Calculated properties

With r2SCAN ΔSCF, we obtain for an O atom (neighbours In at 2.14 Å (which has 6 O), In at 2.15 Å (7 O), In at 2.19 Å (6 O), In at 2.26 Å (5 O)) in In-Zn-O in the amorphous phase (In:Zn at. ratio 5:1) (melt-quench model no. 6, without defects) (remark: not checked against measurements; a learned potential made the glass) a ΔE$_B$(O 1s) with respect to the pristine-film O average of 0.00 eV.
Calculations on Ru$_{\mathrm{Ti}}$ in tetragonal strontium titanium oxide (charge +2, spin 1, about C1 symmetry, nucleus: O with 1 Ru at 1.91 Å, 1 Ti at 2.09 Å and 3 Sr at 2.75 to 2.79 Å, 1.91 Å from the atom with the most spin) with DFT-HSE06 (remark: some of the distortion may be the host's own) yield a ¹⁷O isotropic hyperfine coupling constant of -5.92 MHz, a ¹⁷O anisotropic hfi parameter (A∥ − a)/2 of 7.66 MHz, a ¹⁷O quadrupolar coupling constant C$_Q$ of -5.08 MHz, an asymmetry parameter η of 0.02, a site spin magnetisation (Voronoi-cell integration) of 0.178 electrons and a l = 0 projected spin population in the atom's PAW sphere of 0.003 electrons.
Calculations on the reaction Ir(acac)(CO)2* → Ir(acac)(CO)* + CO* on Ir(211) precovered with 6.6 CH3 per nm² (1.82 nm² cell, acac: acetylacetonate) with harmonic transition-state theory on optB88-vdW//rev-vdW-DF2 (remark: the same calculation in rev-vdW-DF2 missed its lab check on clean surfaces' barriers; may be too fast, as any rise to the separated fragments isn't counted) yield a base-10 logarithm of the forward reaction rate constant in s⁻¹ at 200 °C of 12.0, a base-10 logarithm of the forward reaction rate constant in s⁻¹ at 300 °C of 12.1, a base-10 logarithm of the forward reaction rate constant in s⁻¹ at 400 °C of 12.2 and a log10 of the reactive sticking coefficient at 300 °C, neglecting site blocking by the layer of 0.0.
Calculations on adsorbed NbCl$_5$ on the NH-terminated TiN(111) surface, with NH groups occupying all of the next N positions (molecular adsorption, coverage 1.08 nm⁻²) with r2SCAN+rVV10 (remark: an idealized termination) yield a sum of the net atomic Bader charges over the adsorbate of -0.78 e, a work function change upon adsorption of 2.42 eV and a size of the Hirshfeld-partitioned spin moment on the adsorbed species of 0.90 μB.